DFT results

tetragonal TaGa2Al(112) slab (I4/mmm, No. 139)
functional: r2SCAN
work function: 4.33 eV